Computed values

Task: estimate the r²SCAN result for cubic Hf$_{3}$ZrN$_{3}$ (#217) (remark: the magnetic order is undecided).
Answer: total magnetic moment per atom 0.07 μB per atom